First-principles data

| crystal | case | functional | remark | result |
|---|---|---|---|---|
| amorphous In-Ga-Zn oxide (In:Ga:Zn = 2:3:1) | Ga atom (bonded to 4 O at 1.79 to 1.99 Å), defect-free, quenched sample 6 | r2SCAN with semicore states | such values missed their lab check; a learned potential made the glass; the sign means little, as η is near 1 | nuclear quadrupole coupling constant C_Q of ⁷¹Ga -21.3 MHz |
| am-Ga2O3 | Ga atom (bonded to 5 O; 3.96 Å from the defect) at interstitial H (charge -1; as a hydroxyl; nearest metals Ga at 2.3 Å, Ga at 2.3 Å, Ga at 2.4 Å, Ga at 2.5 Å and Ga at 2.9 Å) | LAK on r2SCAN geometries | such values missed their lab check; a learned potential made the glass; metals trap two of the electrons; includes a lasting rearrangement of the glass | nuclear quadrupole coupling constant C_Q of ⁷¹Ga -23.4 MHz |
| amorphous In-Ga oxide (In:Ga = 1:5) | Ga atom (bonded to 5 O at 1.83 to 2.05 Å), defect-free, quenched sample 7 | LAK on r2SCAN geometries | such values missed their lab check; a learned potential made the glass | nuclear quadrupole coupling constant C_Q of ⁷¹Ga 20.6 MHz |
| a-In–Ga–Zn–O with cation ratio In:Ga:Zn = 3:2:1 | Ga atom (bonded to 4 O; 3.22 Å from the defect) at interstitial H (charge -1; as a hydroxyl; nearest metals Zn at 2.4 Å, Zn at 2.6 Å, Ga at 2.7 Å, In at 2.7 Å and In at 3.0 Å) | LAK on r2SCAN geometries | such values missed their lab check; a learned potential made the glass; metals trap two of the electrons, and in HSE06 such forms are almost never as stable as charge +1; includes a lasting rearrangement of the glass | nuclear quadrupole coupling constant C_Q of ⁷¹Ga 7.0 MHz |
| amorphous GaZnO_x (Ga/Zn = 5/1) | Ga atom (bonded to 4 O; 3.31 Å from the defect) at an O vacancy with one H 2.9 Å away (charge -1; as H on metal; the missing O was bonded to 3 Ga; the metals nearest to the vacant site are Ga at 1.6 Å, Ga at 1.6 Å, Ga at 2.1 Å, Ga at 3.4 Å and Ga at 3.4 Å) | LAK on r2SCAN geometries | such values missed their lab check; a learned potential made the glass; metals trap two of the electrons | nuclear quadrupole coupling constant C_Q of ⁷¹Ga 11.3 MHz |
| amorphous Ga-Zn oxide (Ga:Zn = 1:1) | Ga atom (bonded to 4 O; 2.65 Å from the defect) at interstitial H (charge +1; as a hydroxyl; nearest metals Zn at 2.2 Å, Zn at 2.5 Å, Ga at 2.7 Å, Zn at 2.7 Å and Ga at 2.8 Å) | HSE06 on r2SCAN geometries | such values missed their lab check; a learned potential made the glass; includes a lasting rearrangement of the glass | nuclear quadrupole coupling constant C_Q of ⁷¹Ga -26.0 MHz |
| amorphous In-Ga-Zn oxide (In:Ga:Zn = 1:3:6) | Ga atom (bonded to 4 O at 1.83 to 1.92 Å), defect-free, quenched sample 8 | LAK on r2SCAN geometries | such values missed their lab check; a learned potential made the glass | nuclear quadrupole coupling constant C_Q of ⁷¹Ga 15.7 MHz |
| amorphous In-Ga-Zn oxide (In:Ga:Zn = 1:4:1) | Ga atom (bonded to 5 O at 1.85 to 2.04 Å), defect-free, quenched sample 5 | LAK on r2SCAN geometries | such values missed their lab check; a learned potential made the glass | nuclear quadrupole coupling constant C_Q of ⁷¹Ga -14.7 MHz |
| amorphous InGaO_x (In/Ga = 1/1) | Ga atom (bonded to 4 O at 1.84 to 1.89 Å), defect-free quenched configuration #7 | LAK on r2SCAN geometries | such values missed their lab check; a learned potential made the glass | nuclear quadrupole coupling constant C_Q of ⁷¹Ga 15.3 MHz |
| amorphous InGaO_x (In/Ga = 1/2) | Ga atom (bonded to 4 O at 1.80 to 1.87 Å) (the lower in coupling of 2 such), defect-free quenched configuration #8 | r2SCAN with semicore states | such values missed their lab check; a learned potential made the glass | nuclear quadrupole coupling constant C_Q of ⁷¹Ga 14.6 MHz |
| amorphous Ga-Zn oxide (Ga:Zn = 2:1) | Ga atom (bonded to 4 O; 2.46 Å from the defect) at interstitial H (charge -1; as a hydroxyl; nearest metals Ga at 2.5 Å, Zn at 2.5 Å, Zn at 2.5 Å, Zn at 2.6 Å and Ga at 2.7 Å) | HSE06 on r2SCAN geometries | such values missed their lab check; a learned potential made the glass; metals trap two of the electrons; includes a lasting rearrangement of the glass; the sign means little, as η is near 1 | nuclear quadrupole coupling constant C_Q of ⁷¹Ga -12.4 MHz |
| a-In–Ga–Zn–O with cation ratio In:Ga:Zn = 1:3:2 | Ga atom (neighbours O at 1.86, 1.88 and 1.92 Å; H at 1.57 Å; nearest metal Zn at 2.85 Å; 1.57 Å from the defect) at an O vacancy holding two H (charge 0; as two H on metals; the missing O was bonded to 2 Ga and 2 Zn; nearest metals Zn at 1.9 Å, Ga at 2.0 Å, Ga at 2.1 Å, Zn at 2.4 Å and Zn at 3.4 Å) | LAK on r2SCAN geometries | such values missed their lab check; a learned potential made the glass | nuclear quadrupole coupling constant C_Q of ⁷¹Ga 22.6 MHz; electric-field-gradient (EFG) asymmetry η 0.86 |
| a-In–Ga–Zn–O with cation ratio In:Ga:Zn = 2:1:3 | Ga atom (bonded to 4 O; 2.69 Å from the defect) at interstitial H (charge -1; as a hydroxyl; nearest metals Zn at 2.3 Å, Zn at 2.4 Å, Ga at 2.7 Å, Zn at 2.9 Å and Ga at 3.0 Å) | HSE06 on r2SCAN geometries | such values missed their lab check; a learned potential made the glass; it may ionize in a larger cell; metals trap two of the electrons, and in HSE06 such forms are almost never as stable as charge +1 | nuclear quadrupole coupling constant C_Q of ⁷¹Ga 18.9 MHz |
| amorphous InGaZnO4 (cooled at 3 K/ps) | Ga atom (bonded to 4 O; 3.71 Å from the defect) at an O vacancy with one H 2.1 Å away (charge -1; as H on metal; the missing O was bonded to 2 In, 1 Ga and 1 Zn; the metals nearest to the vacant site are In at 1.3 Å, In at 2.1 Å, Ga at 2.3 Å, Zn at 2.7 Å and Ga at 3.4 Å) | HSE06 on r2SCAN geometries | such values missed their lab check; a learned potential made the glass; metals trap two of the electrons, and in HSE06 such forms are almost never as stable as charge +1 | nuclear quadrupole coupling constant C_Q of ⁷¹Ga 24.1 MHz |